First-principles data

Compound & Space group & System & Method & Result & experimental value \\
\hline
bcc Fe & Im$\bar{3}$m, No. 229 & - & WC & magnetic moment per atom 2.21 μB/atom & saturation moment per atom 2.22 μB (ground state) \\
marcasite-type CuSe$_2$ & - & (100) facet, 10.0-Å-thick slab & PBEsol & average distance from each atom to its closest neighbor 2.385 Å; geometric slab thickness excluding atomic radii 9.306 Å; shortest interatomic contact 2.354 Å & - \\